When Ga$_{2}$Se$_{5}$ in C2/m is calculated with r2SCAN+D4, the hole mass (harmonic mean over directions) is 0.735 m_e.

We ran r2SCAN+D3(BJ)-ATM on Y2CdZnAs2O2 in P-4m2 and found that its hole mass (harmonic mean over directions) is 0.383 m_e.

When Y$_{2}$TaNbN$_{4}$O$_{2}$ in Pm is calculated with rMGGAC, the hole mass (harmonic mean over directions) is 0.951 m_e.

When SnPb$_{2}$O$_{4}$ in P1 is calculated with r2SCAN+rVV10, the hole mass (harmonic mean over directions) is 1.370 m_e and the energy of mixing from Sn3O4 and Pb3O4 in the P21/c structure is -58.35 meV/atom.

We ran DFT (LDA) on CoAlCl6 in C2 (remark: doubtful) and found that its hole mass (harmonic mean over directions) is 3.957 m_e.

When a 2D sheet of KPb$_{2}$C$_{2}$O$_{6}$F in P6$_{3}$/mmc (2 layers thick) is calculated with TASK, the hole mass (harmonic mean over directions) is 2.125 m_e.

We ran hybrid DFT (HSE06) on RbCdInI5Br in P1 (remark: doubtful) and found that its hole mass (harmonic mean over directions) is 1.434 m_e.

We ran DFT (PBEsol) on RbNa$_{2}$H$_{3}$ in Immm (remark: doubtful) and found that its hole mass (harmonic mean over directions) is 1.656 m_e.

We ran PBEsol+D3(BJ) on K$_{2}$MgSnTe$_{4}$ in I$\bar{4}$2m and found that its hole mass (harmonic mean over directions) is 0.647 m_e.

When SrCdAsI in R$\bar{3}$m is calculated with optB88-vdW, the hole mass (harmonic mean over directions) is 0.288 m_e.

We ran PBEsol+U on MoWOsTe4 in P-1 and found that its hole mass (harmonic mean over directions) is 0.492 m_e.

When In$_{2}$AlPAs$_{2}$ in I$\bar{4}$m2 is calculated with SCAN+rVV10, the hole mass (harmonic mean over directions) is 0.151 m_e.